DFT results

LiNbCl6 (R-3), -1.6% uniaxial strain along [0001] / GGA-PBEsol / average strain perpendicular to the loading direction: 0.518 %
Ba2TiSnO6 (P4/mmm), uniaxial strain ∥ [001]: +3% / GGA-PBE / average strain perpendicular to the loading direction: -0.719 %